First-principles data

Task: estimate the WC result for W3Mo5 (space group Fmmm).
Answer: atomic volume 15.5 A^3/atom

Task: estimate the mBEEF result for Au₂PtLa (space group I4/mmm).
Answer: atomic volume 20.1 A^3/atom

Q: What does DFT-HSE06 give for ReVZr₂ (space group R3̄m)?
A: The atomic volume is 18.4 A^3/atom.

Task: estimate the DFT-HSE06 result for Li₃SbS₄ (space group I4̄2m).
Answer: atomic volume 21.8 A^3/atom

Q: What does DFT-PBEsol give for AlHg₂CuS₄ (space group I4̄)?
A: The atomic volume is 21.4 A^3/atom.

Q: What does DFT-PBEsol give for Heusler FeCo2Ge (space group Fm-3m)?
A: The atomic volume is 11.3 A^3/atom.

Task: estimate the r2SCAN+SOC result for Zn₂CdBe₂Te₅ (space group R3m).
Answer: atomic volume 27.4 A^3/atom

Q: What does DFT-HSE06 give for ScCu4Al (space group F-43m)?
A: The atomic volume is 14.0 A^3/atom.

Q: What does PET-MAD-S 1.6+D3(BJ) (machine-learned potential) give for MgSr₅O₆ (space group C2/m) (+2% equibiaxial strain in (100))?
A: The atomic volume is 16.1 A^3/atom.

Q: What does EAM (force field) give for Au₃Co (space group P4/mmm) (remark: not the ground state)?
A: The atomic volume is 15.5 A^3/atom.

Task: estimate the DFT-PBEsol result for RhRuTiGe (space group F4̄3m).
Answer: atomic volume 13.8 A^3/atom

Task: estimate the DFT-PBEsol result for Ba2AgCuAs2 (space group P-6m2).
Answer: atomic volume 25.6 A^3/atom